Computed values

With r2SCAN+rVV10, we obtain for Al2CoNi2Ti (010) [Amm2] (8.1 Å film) (remark: doubtful: it includes the strain energy of another functional's geometry) a γ_surf of 2.21 J/m^2.
With GGA-PBE, we obtain for Al2As5Ga2In (11-20) [R3m] (8.1 Å film) (remark: doubtful: it includes the strain energy of another functional's geometry) a γ_surf of 0.53 J/m^2.
Calculations on CoScSi (010) [Pnma] (5.9 Å film) with GGA-PBEsol yield a γ_surf of 2.27 J/m^2.
With PET-OMat-S (machine-learned potential), we obtain for CN2Ta3 (010) [Amm2] (18.3 Å film) a γ_surf of 2.75 J/m^2.
With EAM (force field), we obtain for the (010) surface of TaW2Mo3 [Cmm2] (6.7 Å film) a γ_surf of 2.27 J/m^2.
Calculations on InSb-I (110) (13.8 Å film) with GGA-PBEsol yield a γ_surf of 0.44 J/m^2.
With SevenNet-l3i5 (machine-learned potential), we obtain for Al2CO (11-20) [R3m] (4.8 Å film) a γ_surf of 1.36 J/m^2.
Calculations on CSi (10-10) [P6_3/mmc] (10.0 Å film) with non-SCC DFTB (tight binding) yield a γ_surf of 1.43 J/m^2. Experimentally, CSi (hexagonal, P63mc) has a mean surface energy of 3 J/m².
Calculations on AlAs2Ga3Sb2 (11-20) [P3m1] (10.5 Å film) with GGA-PBE yield a γ_surf of 0.40 J/m^2.
Calculations on rock-salt CTi (001) (8.6 Å film) with r2SCAN+rVV10 (remark: doubtful: it includes the strain energy of another functional's geometry) yield a γ_surf of 2.11 J/m^2. When CTi (Fm-3m) is measured, the mean surface energy is 1.19 J/m² (face).
With GGA-PBE, we obtain for ordered In0.5Al0.5N (11-20) [P3m1] (5.0 Å film) (remark: doubtful: it includes the strain energy of another functional's geometry) a γ_surf of 1.56 J/m^2.
With LDA, we obtain for C2SiW (11-20) [P3m1] (7.7 Å film) (remark: doubtful: it includes the strain energy of another functional's geometry) a γ_surf of 2.48 J/m^2.
Calculations on the (110) surface of LiAgTe [F-43m] (4.6 Å film) with CHGNet 0.3.0+D3(BJ) (machine-learned potential) yield a γ_surf of 0.40 J/m^2.
Calculations on Cu2Pt (001) [P2_1/m] (12.8 Å film) with LDA (remark: doubtful: it includes the strain energy of another functional's geometry) yield a γ_surf of 1.76 J/m^2.
Calculations on chalcopyrite CuInSe2 (110) [I-42d] (8.2 Å film) with GGA-PBEsol yield a γ_surf of 0.41 J/m^2.
With GGA-PBE, we obtain for NiPtSi2 (110) [P4mm] (9.2 Å film) (remark: doubtful: it includes the strain energy of another functional's geometry) a γ_surf of 0.75 J/m^2.